Calculated properties

compound & space group & system & method & result \\
\hline
MgCdSe2 & R3m & on the lattice of MgCdS2 & PBEsol+D3 & calculated smallest direct gap 1.875 eV \\
K4NaCl5 & I4/m & - & MACE-MPA-0 (machine-learned potential) & volume 31 Å³ per atom \\